{"compound": "Na3Cd2IrO6", "space_group": "C2/m", "method": "r2SCAN meta-GGA", "magnetization M [μB/atom]": 0.0}
{"compound": "orthorhombic AgTaS3", "space_group": "Cmcm", "method": "r2SCAN meta-GGA", "formation energy per atom [eV atom⁻¹]": -0.8}
{"compound": "monoclinic MnSbO2(OH)", "space_group": "Cc", "method": "HSE06 hybrid DFT", "average altermagnetic spin splitting (HSE06) [eV]": 0.051}
{"compound": "rhombohedral LuSF", "space_group": "R-3m", "method": "HSE06 hybrid DFT", "calculated band gap E_g [eV]": 3.4}
{"compound": "rhombohedral ScHfCN", "space_group": "R-3m", "method": "r2SCAN meta-GGA", "magnetization M [μB/atom]": 0.0}
{"compound": "trigonal Cs2LiInF6", "space_group": "P-3m1", "method": "HSE06 hybrid DFT", "calculated band gap E_g [eV]": 7.8}
{"compound": "cubic perovskite rubidium lead fluoride", "method": "HSE06 hybrid DFT", "calculated smallest direct gap [eV]": 3.97}
{"compound": "triclinic Ca2Hf5O12", "space_group": "P1", "system": "no spin", "method": "GGA-PBE", "volume per atom [Å3/atom]": 13}